Calculated properties

ωB97M-V/C-PCM//B3LYP-D4 predicts that the aqueous cleavage of the Si-H bond of SiH2(CH3)-H (a cluster model of hydrogen-rich SiC or SiCO) by HF (3 further explicit waters, etchant at 1 mol/L, direct path with no adduct) (remark: this method missed its lab check) has a ΔG of the reactant complex vs. separated reactants (25 °C) of 29.6 kJ mol⁻¹, a ΔG‡ vs. separated reactants (Si–F formation, Si–H cleavage, 4 H transfers, 25 °C) of 106.3 kJ mol⁻¹ and a G(product complex) − G(separated reactants) at 25 °C of -55.5 kJ mol⁻¹. DD-r2SCAN predicts that Tc on Zr's site in monoclinic ZrO2 in P21/c (net spin 2 μB at charge +1 and 3 μB at charge 0) (remark: the host also self-traps holes; such values missed their lab check) has a 0 K emission peak width (FWHM) for capture of a VBM hole by the 0 charge state of 0.46 eV. r2SCAN with semicore states gives an O atom (bonded to 1 Ga and 2 Zn at 1.79 to 1.95 Å) in amorphous In-Ga-Zn oxide (In:Ga:Zn = 1:1:4) (defect-free, quenched sample 6) (remark: such values missed their lab check; a learned potential made the glass) a C_Q(¹⁷O) of 4.80 MHz. RPBE on rescaled rev-vdW-DF2 geometries predicts that an interstitial B atom beneath the Rh(100) surface (1.7 B nm⁻², minimum-energy site for 2.15 Å ≤ depth ≤ 4.3 Å) (remark: the same calculation in rev-vdW-DF2 missed its lab check on pure metals) has an incorporation energy of B with μ_B = E(BH3) − 3/2 E(H2) (gas-phase molecules, negative when exothermic) of -1.17 eV and a ΔE relative to on-surface B of 0.93 eV. r2SCAN with half a core hole predicts that an O atom (of a hydroxyl; neighbours Zn at 2.01 Å (which has 4 O), In at 2.28 Å (6 O), In at 2.30 Å (5 O); H at 0.987 Å; 0.99 Å from the defect) at interstitial H (charge +1; as a hydroxyl; nearest metals Zn at 2.4 Å, In at 2.6 Å, In at 2.7 Å, Zn at 2.9 Å and Zn at 3.0 Å) in amorphous InGaZnO4 (cooled at 3 K/ps) (1 eV broadening, energy scale calibrated to ZnO's measured peak) (remark: such values missed their lab check; a learned potential made the glass) has an O K-edge absorption onset at a cross section of 0.25 Mb of 533.31 eV, an O K-edge XAS centroid (528–548 eV) of 539.82 eV, an O K-edge XAS peak position (1st of 3 peaks) of 534.9 eV, an absorption peak position E_peak at the O K edge (peak 2 of 3) of 539.6 eV and an O K-edge XANES peak position (peak 3 of 3) of 545.1 eV. optB86b-vdW on r2SCAN geometries predicts that vacancy-mediated migration of beryllium in hexagonal MoC in P-6m2, No. 187 (substituting for Mo, as a complex with a vacant Mo site) (remark: not checked against measurements) has a vacancy–solute binding energy, positive for attraction of 0.41 eV. r2SCAN gives Br migration by the interstitial mechanism in wurtzite BeO in P63mc (path: the lowest for long-range travel within one plane, charge +1) (remark: a rival form or path lies close; not checked against measurements) a ΔP_min, lowest principal value of the transition-state elastic dipole tensor less the orientational average of the ground-state one (P > 0 for expansion) of -7.8 eV, a middle eigenvalue of ΔP = P_saddle − ⟨P_ground state⟩, with ⟨ ⟩ the average over orientations (positive for lattice expansion) of 0.3 eV and a max. principal value of the migration dipole tensor, transition state minus orientational average of the ground state (> 0 for expansion) of 4.7 eV. optB88-vdW on rev-vdW-DF2 geometries gives an ordered monolayer of the phosphonic acid C8H19O3P (R-PO(OH)2 → RPO3H* + ½ H2, R = octyl) on clean Cu(110) single-crystal surface (3.72 molecules/nm², 1 per cell) (remark: this kind of calculation missed its lab check; such changes were mostly too negative; noisy by about 0.05 eV; a thicker slab binds a little more weakly) a ΔΦ of -0.63 eV. optB88-vdW//rev-vdW-DF2 gives Si2H6* → 2 SiH3* on Si-terminated NbSi2(10-12) with 13.7 nm⁻² of preadsorbed Si (surface cell area 1.53 nm²) (remark: the same calculation in rev-vdW-DF2 missed its lab check on clean surfaces' barriers; the layer has a lower arrangement that the search missed) an activation energy (Ea) relative to the adsorbed reactant state of 1.05 eV, a transition-state energy relative to the separately adsorbed products of 2.12 eV and a transition-state energy relative to the gas-phase reactant of 0.51 eV. r2SCAN on r2SCAN+rVV10 geometries predicts that an Al atom (bonded to 3 C, and to O of the surface) of intact adsorbed Al2Me6 on hydroxylated α-Al2O3(0001) (15.3 bridging OH/nm²) (adsorbed at an areal density of 0.73/nm²) (remark: partly dissociated, with a bond stretched by over 18%) has an initial-state Bader charge of Al (no core hole) of 2.33 e, a Bader atomic charge q(Al) in the core-hole final state, hole charge counted of 2.42 e and a Bader electrons gained by the adsorbate upon core-hole creation (overestimates the charge transfer) of 0.16. HSE06 gives substitutional technetium on the germanium site in rutile GeO2 (total magnetization (μB): 3 for q = 0, 2 for q = -1) (remark: such barriers missed their lab check, and real ones can be far lower) a classical barrier for electron capture at charge state 0 (configuration-coordinate diagram) of 0.07 eV and a Marcus-theory energy barrier to electron capture, initial charge 0 of 0.07 eV. PBEsol ΔSCF on r2SCAN+rVV10 geometries predicts that a Cl atom (bonded to Ga of the surface) of reacted Si2Cl6 (split into Cl5Si2 (on As) and Cl (on Ga)) on pristine GaAs(110) (adsorbed at an areal density of 0.74/nm²) (remark: its lab check passed, but had no case like this; other products may be lower) has a BE(Cl 2p3/2) relative to E_vac of the surface prior to adsorption (single-line experimental calibration) of 202.93 eV. binary-encounter-Bethe (BEB) theory on G0W0 levels//ωB97X-D3(BJ) predicts that gaseous PtOF (name: fluorooxoplatinum) (remark: not checked against measurements; a ground state's spin is unsure) has a peak electron-impact total ionization cross section (TICS) of 8.56 Å² and an electron kinetic energy at the ionisation cross-section peak (E_peak) of 93 eV. ωB97X-D3(BJ) predicts that the transition state of the gas-phase reaction Hf(CH3)2Cp2 + SiH(NH2)3 → HfH(CH3)2Cp + Si(NH2)3(cyclo[CHCHCHCHCH]) (singlet path; second reactant: a molecular model of a hydride on nitride; surface modeled: silicon nitride) (remark: another of the model's groups binds in the highest saddle, which may lie too low) has a d(Hf–C) of the breaking bond of 2.64 Å, a Hf–C Mayer BO (bond being broken) of 0.54, a d(Si–H) of the breaking bond of 1.58 Å, a Si–H Mayer BO (bond being broken) of 0.64, a length of the forming Hf–H bond of 2.13 Å and a forming-bond Hf-H Mayer BO of 0.36. PBEsol at r2SCAN's lattice predicts that a phosphorus-on-indium antisite defect in InP (defect charge +1, local symmetry Td) (remark: the structure changed as it relaxed; the cell may be too small) has a mean separation of the defect's phosphorus atom from 4 neighbouring phosphorus atoms in a cell of 64 lattice sites sampled at one k-point of 2.339 Å. HSE06-D3//r2SCAN+rVV10 predicts that SiMeCl3 adsorbed on Si(111), with one H on each top Si atom (coverage 0.87 per nm², intact) (remark: not checked against measurements) has an adsorption energy E_ads (negative = exothermic) of -0.41 eV.